Formula & Symmetry & System & Method & Result \\
\hline
Bi1 Co1 Zr1 & F$\bar{4}$3m & under uniaxial strain of -0.5% in the [001] direction & PBEsol & softest optical mode frequency at q = 0 (negative if unstable) 178.1 cm⁻¹; average electronic part of the relative permittivity 20.06; mean long-wavelength refractive index 4.479 \\
LaSc2RuO6 & R3 & - & PBEsol & softest optical mode frequency at q = 0 (negative if unstable) 91.46 cm⁻¹ \\
W3MoO12 & P4 & +0.75% biaxial strain in the (001) plane & PBE & softest optical mode frequency at q = 0 (negative if unstable) -287.2 cm⁻¹ \\
K1 La1 O6 Ti2 & Amm2 & - & SevenNet-0+D3(BJ) (machine-learned potential) & softest optical mode frequency at q = 0 (negative if unstable) 53.26 cm⁻¹ \\
Al4 Ga1 P5 & R3m & - & PET-OMat-S+D3(BJ) (machine-learned potential) & softest optical mode frequency at q = 0 (negative if unstable) 63.80 cm⁻¹ \\
Hf1 Mn2 O6 Ti1 & R3 & - & SevenNet-l3i5 (machine-learned potential) & softest optical mode frequency at q = 0 (negative if unstable) 132.4 cm⁻¹ \\
Ba1 Hf1 O6 Pb1 Sr1 & P4$_{2}$/mmc & - & PBEsol & softest optical mode frequency at q = 0 (negative if unstable) -167.3 cm⁻¹ \\
Hg1 Se1 Te1 Zn1 & R3m & ε$_{biax}$ = -3% in the (10$\bar{1}$0) plane, all other strains zero & LDA & softest optical mode frequency at q = 0 (negative if unstable) 11.67 cm⁻¹ \\